Simulation summary

We ran hybrid HSE06, Reuss's bound at 300 K on ZnWN2 (space group R3m, No. 160) and found that its HSE06 bulk modulus (Reuss average) at 300 K is 272.2 GPa.